r2SCAN predicts that Cs5Zr2I2F11 (#139) has a magnetic moment per atom of 0.00 μB per atom. r2SCAN gives LiSr2RhH4 (I4/mmm) a formation enthalpy of -0.52 eV per atom. r2SCAN+rVV10 predicts that InSe (#122) has a calculated smallest direct gap of 1.66 eV. As measured, InSe (layered) has a smallest direct gap of 1.42 eV (optical). PBE predicts that TiMn2 (Fd-3m) has a maximum local moment m_max of 0.68 μ_B, a magnetic polarization J of 0.36 T, a magnitude of the spin polarization at the Fermi level of 25 % and an energy of the lowest non-ferromagnetic order relative to the ferromagnetic state of 13 meV per magnetic atom.